Calculated properties

Task: estimate the GGA-PBEsol result for a (111) superlattice of perovskite SrTiO3 and LaAlO3 (3 and 1 cation planes in turn, stress-free) (remark: not checked against measurements).
Answer: ΔEf w.r.t. 0.75 SrTiO₃ + 0.25 LaAlO₃ (both perovskite) 19.3 meV per formula unit